Formula & Space group & System & Theory & Remark & ΔE$_{sub}$ [eV] \\
\hline
PdNiZn2 & Pmmm & Fe substituting for Pd, 1 in 8 & r2SCAN & doubtful: it includes the strain energy of another functional's geometry & 1.65 \\